Computed values

When a (010) slab of GeSiN$_{2}$O (Cm, monoclinic) (6.0-Å-thick slab) is calculated with HSE03, the theoretical band gap is 2.8 eV.